Calculated properties

rhombohedral Zr$_2$Co$_3$Ge$_2$ in R3m, #160
functional: r2SCAN+SOC
magnetocrystalline anisotropy coefficient: 0.061 MJ/m³
magnetic anisotropy energy (MAE): 0.020 meV per magnetic atom

MoPt2Au in P4/mmm
functional: r2SCAN
V$_{zz}$(Au): 9.93 ×10²¹ V/m²
Au quadrupolar asymmetry parameter η$_Q$: 0.00
Au quadrupolar coupling constant C$_Q$ (absolute value): 131 MHz
highest nuclear quadrupole resonance frequency of gold: 65.7 MHz

tetragonal TiV$_2$Au in P4$_2$/mmc, #131, 197Au Mössbauer parameters
functional: r2SCAN
Au quadrupole splitting: -0.31 mm/s
V$_{zz}$(Au): -2.72 ×10²¹ V/m²
Au quadrupolar asymmetry parameter η$_Q$: 0.71

monoclinic Ce$_2$NiIr in P2$_1$/m, #11, 193Ir Mössbauer parameters
functional: r2SCAN
Ir quadrupole splitting: -4.58 mm/s
V$_{zz}$(Ir): -26.8 ×10²¹ V/m²
Ir quadrupolar asymmetry parameter η$_Q$: 0.82

rhombohedral Li$_2$MgPt$_2$Si$_2$ in R-3m, #166
functional: r2SCAN
Pt quadrupolar asymmetry parameter η$_Q$: 0.00

monoclinic dibarium trisilicate in P2$_1$/c, #14
functional: r2SCAN
Fröhlich α (holes): 18.3

monoclinic Ca$_3$La$_2$Ir$_2$ in C2/m, #12
functional: r2SCAN
La quadrupolar asymmetry parameter η$_Q$: 0.23
V$_{zz}$(Ir): -21.6 ×10²¹ V/m²
Ir quadrupolar asymmetry parameter η$_Q$: 0.40

rhombohedral Ga$_3$PO$_7$(11-20)/cubic Si(111) junction
functional: r2SCAN+rVV10
work of separation: 2.15 J/m²
interfacial dipole: 0.49 eV